DFT results

1. polar o-HfO2 with 12.5% of the cations replaced by Al and 3.12% of the O sites left vacant as compensation, lattice-matched to the polar phase's (001) plane under -2% biaxial strain, own minimum-energy orientation, cation disorder from a single Hf28Al4O62 SQS: r2SCAN+rVV10 effective coordination number of Al 5.0, mean bond length of Al 1.880 Å, effective coordination number of Hf 6.2, mean bond length of Hf 2.110 Å, effective coordination number of O 3.1, mean bond length of O 2.075 Å
2. Li+Ti co-substituted rocksalt AlN (cation-site fractions: 2.08% Li, 4.17% Ti), cell and ions relaxed to zero stress, single Al45Ti2LiN48 SQS cell: r2SCAN+rVV10 effective coordination number of Al 5.9, mean bond length of Al 2.019 Å, effective coordination number of Li 6.0, mean bond length of Li 2.114 Å, effective coordination number of Ti 6.0, mean bond length of Ti 2.038 Å
3. layered hexagonal phase of AlN containing beryllium at 8.33% and zirconium at 8.33% of the cation sites, constrained to stay flat, cell and ions relaxed to zero stress, single Al40Be4Zr4N48 SQS cell: r2SCAN+rVV10 effective coordination number of Al 4.4, mean bond length of Al 1.940 Å, effective coordination number of Be 3.6, mean bond length of Be 1.855 Å, effective coordination number of Zr 4.7, mean bond length of Zr 2.071 Å
4. sphalerite-type Al0.67Sc0.33N with P on 2.08% of the anion positions, cell and ions relaxed to zero stress, single Al32Sc16PN47 SQS cell: r2SCAN+rVV10 effective coordination number of Al 3.9, mean bond length of Al 1.912 Å, effective coordination number of Sc 4.0, mean bond length of Sc 2.079 Å, effective coordination number of N 3.8, mean bond length of N 1.951 Å
5. ZB AlN containing 4.17% indium and 4.17% gadolinium (cation basis), cell and ions relaxed to zero stress, single Al44In2Gd2N48 SQS cell: r2SCAN+rVV10 effective coordination number of Al 4.0, mean bond length of Al 1.898 Å, effective coordination number of Gd 4.0, mean bond length of Gd 2.212 Å, effective coordination number of In 4.0, mean bond length of In 2.114 Å
6. layered hexagonal phase of AlN containing zinc at 8.33% and titanium at 8.33% of the cation sites, constrained to stay flat, lattice-matched in plane to wurtzite (0001), biaxially strained by 0%, one SQS supercell (Al40Zn4Ti4N48): r2SCAN+rVV10 effective coordination number of Al 3.5, mean bond length of Al 1.829 Å, effective coordination number of Zn 3.4, mean bond length of Zn 1.918 Å, effective coordination number of Ti 4.0, mean bond length of Ti 1.893 Å